First-principles data

SnGePb3Si3 (space group Cm)
functional: DFT (r2SCAN)
mean nearest-neighbour (NN) distance of silicon for a coordination number of 4: 2.586 Å
mean nearest-neighbour (NN) distance of lead for a coordination number of 4: 2.743 Å